| compound | symmetry | system | theory | remark | result |
|---|---|---|---|---|---|
| a-SiO2 (4.1 OH/nm²) | - | band of the bend of OH bonded to Si (mixed with the Si-O stretch of OH bonded to Si; motion of the slab's own bonds; the lower in wavenumber of 2 such; one mode per cell) at the reacting site before the step O-H* + Si2Cl6 → O-Si(SiCl3)Cl2* + HCl (SiCl3 = trichlorosilyl), 1.5 nm² cell | r²SCAN+rVV10 | such values missed their lab check in r2SCAN+rVV10; one small patch, and a learned potential made the glass; less sure, as it couples to atoms that were held | harmonic wavenumber 830 cm-1 |
| diamond cubic Si | Fd-3m | interstitial F next to interstitial O, charge +1, C1 but nearly Cs symmetry, local vibrational mode: the highest of 3, an asymmetric Si-O-Si stretch | PBEsol at r²SCAN's lattice | - | ω_harm (64-site cell, 1 k-point) 961 cm-1 |
| β-Si3N4(0001) functionalized with NH2 at 6.0/nm² and NH at 6.0/nm² | - | band of the symmetric C-H stretch of CH2 bonded to C and Si (one mode per cell) at the reacting site after the step N-H* + Si(nPr)Cl3 → N-Si(nPr)Cl2* + HCl, 1.5 nm² cell | PBEsol | such values missed their lab check in r2SCAN+rVV10; the product may have lower forms | harmonic wavenumber 2924 cm-1 |